Computed values

Formula & Space group & Method & Remark & E$_{form}$ [eV/atom] \\
\hline
ordered In$_{2}$SSe$_{1.5}$Te$_{0.5}$ & Pm & r2SCAN+D4 & - & -0.64 \\
WPt$_{2}$Ni$_{2}$ & C2/m & DFT-HSE06 & doubtful: it includes the strain energy of another functional's geometry & -0.19 \\
CaPt$_{2}$In & P6$_{3}$/mmc & r2SCAN+SOC & - & -0.77 \\
ordered GaSe$_{0.75}$S$_{0.25}$ & Cm & rVV10 & - & -0.60 \\
TaCuZn$_{2}$ & P4mm & PET-OMat-S (machine-learned potential) & - & -0.02 \\
hafnium germanate & P4/nbm & DFT-r2SCAN & - & -2.78 \\
ordered Sr$_{0.5}$Ca$_{0.5}$MgZnGe$_{2}$ & C222 & DFT-HSE06 & doubtful: it includes the strain energy of another functional's geometry & -0.40 \\
SrMg6La5 & Immm & DFT-r2SCAN & - & -0.10 \\
Si8P7N & Cm & MS-B86bl & doubtful: it includes the strain energy of another functional's geometry & -0.06 \\
PtCu$_{2}$Al$_{2}$ & P3m1 & BLYP & doubtful: it includes the strain energy of another functional's geometry & -0.50 \\
Hf$_{2}$IrPd & C2/m & DFT-r2SCAN & - & -0.89 \\
Ti$_{3}$CN$_{2}$ & Cmcm & MACE-MPA-0 (machine-learned potential) & - & -1.53 \\
HgZn$_{2}$Te$_{3}$ & Cc & DFT-PBEsol & - & -0.31 \\
Fe$_{2}$CoPt$_{7}$Ni$_{4}$ & P4mm & DFT (LDA) & doubtful: it includes the strain energy of another functional's geometry & -0.09 \\
Mn$_{4}$Co$_{5}$Cu$_{3}$Al$_{4}$ & P$\bar{4}$3m & MACE-MPA-0 (machine-learned potential) & - & -0.26 \\
ZrInSn & Cmcm & DFT (LDA) & doubtful: it includes the strain energy of another functional's geometry & -0.44 \\
ScPtNiGa & P$\bar{6}$m2 & DFT-PBEsol & - & -0.82 \\
KLi$_{2}$Au$_{3}$P$_{2}$ & R$\bar{3}$m & DFT-r2SCAN & - & -0.46 \\
AgAlSTe & Cc & DFT-HSE06 & - & -0.67 \\
SrCa5S6 & C2/m & rev-vdW-DF2 & doubtful: it includes the strain energy of another functional's geometry & -2.32 \\
RbMnO4 & Pnma & r2SCAN+rVV10 & - & -1.62 \\
aluminum monosulfide & C2/m & r2SCAN+D3(BJ) & - & -1.02 \\
ordered CdPbP$_{1.5}$Sb$_{0.5}$ & C2 & DFT-HSE06 & doubtful: it includes the strain energy of another functional's geometry & 0.07 \\
HfZr$_{2}$STe$_{5}$ & Cm & DFT (LDA) & doubtful: it includes the strain energy of another functional's geometry & -0.98 \\